compound; symmetry; case; method; remark; result
4H-SiC; -; F_C-F_i complex, 4H polytype, charge +1, spin 1/2, on the quasi-cubic site of C, about C1 symmetry, nucleus: Si with 1 F at 1.76 Å and 3 C at 1.83 to 1.85 Å, 3.64 Å from the atom with the most spin; HSE06 hybrid DFT; probably depends on the cell's size; "N↑ − N↓ in the atom's Voronoi cell 0.084 electrons; integrated s spin density inside the atomic PAW sphere 0.003 electrons; net p-electron spin within the atom's projector augmented-wave sphere 0.038 electrons; integrated d spin density inside the atomic PAW sphere 0.002 electrons"
the aqueous conversion of [Cu(C2H8N2)(H2O)3]²⁺ (square pyramidal, doublet, ligand bound by 2 amine N) to [Cu(C2H8N2)(H2O)4]²⁺ (octahedral, doublet, ligand bound by 2 amine N); -; "balanced by liquid water; ligand, in any protonation state: ethylenediamine"; ωB97M-V/SMD//B3LYP-D4 with 12 explicit outer waters and a learned potential's vibrations; "not checked against measurements; unsure by about 10 kJ/mol"; standard ΔG at 25 °C 6.0 kJ mol⁻¹
single Au atom on freestanding 1H-WS2 monolayer with one S vacancy in the top S layer; -; where it lands from below; r2SCAN+rVV10; -; "Bader charge of Au -0.11 e; local magnetic moment on the Au atom from Hirshfeld partitioning 0.68 Bohr magnetons; net spin magnetization 1 Bohr magnetons; shortest Au-S distance 2.32 Å"
amorphous In-Ga-Zn oxide (In:Ga:Zn = 2:1:1); -; "O atom (neighbours Zn at 1.85 Å (which has 3 O), In at 2.07 Å (4 O), In at 2.17 Å (6 O); 3.17 Å from the defect) at an O vacancy (charge +1; the missing O was bonded to 1 In, 1 Ga and 1 Zn; nearest metals Ga at 1.6 Å, In at 2.3 Å, Zn at 2.6 Å, Ga at 3.4 Å and Zn at 3.5 Å)"; LAK on r2SCAN geometries; "not checked against measurements; a learned potential made the glass; this form is never the stable one in HSE06"; "isotropic component of the ¹⁷O hyperfine tensor -38.8 MHz; ¹⁷O hyperfine coupling Axx (smallest-magnitude principal value) -25.9 MHz; intermediate-magnitude principal value of the ¹⁷O hyperfine tensor -26.6 MHz; principal ¹⁷O hyperfine coupling constant of largest magnitude -64.0 MHz"
monoclinic HfO2; P21/c; F_O-H_i complex, charge 0, on the O site with 3 Hf at 2.04 to 2.14 Å; r2SCAN meta-GGA; "such values missed their lab check, which had only other elements; the frozen core may make Hf's shifts 10 to 20% too large"; "initial-state shift in Hf 4f core-electron binding energy (ΔCEBE) from its perfect-crystal value, for a single atom 1.8 Å from the defect center 0.14 eV; initial-state shift in Hf 4f core-electron binding energy (ΔCEBE) from its perfect-crystal value, for a single atom 2.5 Å from the defect center 0.32 eV; initial-state shift in Hf 4f core-electron binding energy (ΔCEBE) from its perfect-crystal value, for a single atom 2.6 Å from the defect center 0.30 eV; initial-state shift in Hf 4f core-electron binding energy (ΔCEBE) from its perfect-crystal value, for a single atom 3.0 Å from the defect center -0.11 eV; initial-state shift in Hf 4f core-electron binding energy (ΔCEBE) from its perfect-crystal value, for a single atom 3.1 Å from the defect center 0.04 eV; initial-state shift in Hf 4f core-electron binding energy (ΔCEBE) from its perfect-crystal value, for a single atom 4.7 Å from the defect center -0.24 eV"
α-cristobalite SiO2(101) surface with 4.9 single silanol groups/nm²; -; "reaction O-InMe2* + NH2 → O-InMe(CH2)* + NH3 (hydrogen abstraction by a radical; following O-H* + InMe3 → O-InMe2* + CH4; the grafted In is bonded to one O and one OH of the surface), 1.63 nm² cell"; r2SCAN+rVV10; no other adsorption site was searched; vibrational zero-point contribution to the adsorption energy ΔE_ads in the pre-reaction complex 0.06 eV
low-density a-InGaZnO4 (ρ = 5.24 g/cm³); -; "O atom (bonded to 1 In, 1 Ga and 2 Zn; 3.94 Å from the defect) at interstitial H (charge -1; as H on metal; nearest metals Zn at 1.6 Å, Zn at 1.7 Å, Ga at 2.7 Å, Zn at 3.1 Å and In at 3.1 Å)"; r2SCAN meta-GGA; "not checked against measurements; a learned potential made the glass; usually not the lowest form at this charge; without the cell's charged background, about 0.2 eV higher per unit of positive charge; with the core hole its sign may differ"; "initial-state chemical shift of the O 1s binding energy from its mean in the defect-free film -0.44 eV; ΔEB(O 1s, initial state) with respect to the same site in the defect-free cell -0.17 eV"
boron impurity at the CSL Σ3 (112)[1-10] symmetric tilt boundary in face-centred cubic rhodium; -; one solute atom per 0.71 nm²; DFT (PBEsol); only its sign in r2SCAN was checked against measurements; Rice-Wang change in work of separation per solute atom, solute at its most stable site on either fracture surface (negative if embrittling) 0.26 eV
gas-phase dissociative ionization e⁻ + GaMe2(NCO) → GaMe(NCO) + CH3⁺ + 2 e⁻; -; -; B2GP-PLYP-D3(BJ)//ωB97X-D3(BJ); not checked against measurements; reaction threshold energy from thermochemistry at 0 K 12.95 eV
three-step thermal ALD of CoAl on the Al/Co-terminated (110) surface of CoAl with Co(acac)3, Al(CH3)3 and H2 pulsed in that order; -; doses: 10 Pa for 2 s then 100 Pa for 10 s then 100 Pa for 10 s, with 5 s purges, acac: acetylacetonate; a mean-field microkinetic model on r2SCAN+rVV10//rev-vdW-DF2 (worse than guessing on published processes); "this model missed its lab check; the model has no sink for the precursor's carbon, so any that stays limits growth; the slab's lower magnetic state isn't used; self-limited growth, off the film's composition, with solid Al4C3 favoured"; "net Al GPC at 400 °C 5.8 atoms/nm²; net Co GPC at 400 °C 0.58 atoms/nm²"
amorphous 3:1:2 indium-gallium-zinc oxide; -; O atom (bonded to 2 In and 2 Zn at 1.96 to 2.21 Å), defect-free, quenched sample 1; HSE06 on r2SCAN geometries; "such values missed their lab check; a learned potential made the glass; the sign means little, as η is near 1"; ¹⁷O quadrupole coupling constant (C_Q) 2.35 MHz
CH2CC adsorbed on the Mo (321) facet; -; -; rev-vdW-DF2; -; "smallest bond length between C of the adsorbate and Mo of the surface 2.07 Å; longest intra-adsorbate C-C bond length 1.43 Å; C–H bond length in the adsorbate 1.10 Å"
parallel-plate capacitor of wurtzite-type Al0.67Sc0.33N(0001) with both Pt(111) plates grounded; -; 8 cation planes thick, ordered alloy with zigzag chains of the rarer cation, fcc Pt strained to fit the film, abrupt single-domain model, with 1/3 H added for each outermost cation at its top interface, polarized away from the top interface, at the interface that the polarization points away from; r2SCAN+rVV10; not checked against measurements; "areal density of N(film)–Pt(electrode) contacts 7.2 per nm²; shortest contact distance between film N and electrode Pt atoms 2.10 Å; average length of interfacial contacts between N atoms of the film and Pt atoms of the electrode 2.11 Å; areal density of Sc(film)–Pt(electrode) contacts 14.5 per nm²; shortest contact distance between film Sc and electrode Pt atoms 2.78 Å; average length of interfacial contacts between Sc atoms of the film and Pt atoms of the electrode 3.34 Å"
zinc-blende AlAs; -; point defect I_As; r2SCAN meta-GGA; -; "shortest I–Al separation, defect charge +2 2.81 Å; displacement of I from the lattice site in charge state +2 0.02 Å; shortest I–Al separation, defect charge +1 2.78 Å; displacement of I from the lattice site in charge state +1 0.10 Å; shortest I–Al separation, defect charge 0 2.77 Å; displacement of I from the lattice site in charge state 0 0.08 Å"
pristine (100) surface of TiN; -; "reaction Hthd → C11H19O2* + H* (by C-H scission, with the H going to the surface's N; Hthd = 2,2,6,6-tetramethyl-3,5-heptanedione (enol)), 1.78 nm² cell, gas at 10 Pa"; transition-state theory on optB88-vdW//r2SCAN+rVV10; "r2SCAN+rVV10 missed its lab check on sticking probabilities; the product can fall back, so it assumes a further step that takes 1 s; with estimated vibrations"; "log₁₀ of the net reaction rate per surface site (s⁻¹) at 150 °C, side reactions ignored -22.6; log₁₀ of the net reaction rate per surface site (s⁻¹) at 250 °C, side reactions ignored -18.0; log₁₀ of the net reaction rate per surface site (s⁻¹) at 350 °C, side reactions ignored -14.9; log₁₀ of the net reaction rate per surface site (s⁻¹) at 450 °C, side reactions ignored -13.4"
single gas-phase pair of neutral B and Ge atoms; -; lowest electronic state found, head-on collision, by centre-of-mass energy; scalar-relativistic Hartree-Fock; not checked against measurements; "minimum approach distance at an energy of 1000 eV 0.3391 Å; minimum approach distance at an energy of 3000 eV 0.2055 Å"